Calculated properties

[PBE0] Cd3Se2Te (P3m1): calculated minimum direct band gap = 1.605 eV
[rVV10] SnPt2S2Se4 (C2/m): formation energy from the elements = -0.4 eV per atom
[DFT-HSE06] B5P3Sb2 (R3m, No. 160), +2% biaxial strain in the (0001) plane: calculated E_gap = 0.9 eV
[RPA@r2SCAN] B4As3P (Cm, No. 8): ΔE_mix vs. P63mc BP and P63mc BAs = 15.86 meV per atom
[DFT-PBEsol] Mg2AsN3 (Cmc2_1, No. 36): static dielectric constant κ = 9
[PET-OMAD-S (machine-learned potential)] SrMg2PtGa (I4mm): bulk modulus B_0 = 52 GPa
[AM05] perovskite KZnF3 (Pm-3m): calculated E_gap = 3.8 eV
[PET-OMAD-S (machine-learned potential)] calcium arsenide (Ca3As2) (P-3m1, No. 164): formation energy from the elements = -1.2 eV per atom
[WC] HfNbNi (Ima2, No. 46): calculated E_gap = 0.0 eV
[MS-PBEl] yttrium borate (YBO3) (P2_1/m, No. 11), on the lattice of LaBO3: calculated E_gap = 4.7 eV
[MACE-MPA-0 (machine-learned potential)] NiAgCu2 (I-4m2, No. 119): polycrystalline shear modulus in the Voigt-Reuss-Hill approximation = 43.51 GPa, aggregate Young's modulus Y (VRH) = 117.6 GPa, C11 = 155.9 GPa, C12 = 122.9 GPa, C13 = 113.8 GPa, C33 = 170.4 GPa
[PET-OMat-S (machine-learned potential)] In4BAs5 (R3m, No. 160): bulk modulus B_0 = 54 GPa
[LAK] GaAl3N3As (P3m1, No. 156), -0.8% biaxial strain in the (0001) plane: density of states N(E) averaged over approximately E_F ± 0.2 eV = 0.074 states/eV per atom
[DFT-r2SCAN] BaLa2O2 (I4/mmm, No. 139), on the lattice of BaY2O2: product of resistivity and electron mean free path along the c direction = 43.35 10⁻¹⁶ Ω m²
[SevenNet-l3i5 (machine-learned potential)] CdHg2Te3 (Cmc2_1, No. 36): mean atomic volume = 37 Å3/atom
[DFT-r2SCAN] CaAg2Sn3 (P6/mmm, No. 191), on the lattice of BaAg2Sn3 (remark: without LO-TO splitting): highest-frequency Γ mode without LO–TO splitting = 148 cm-1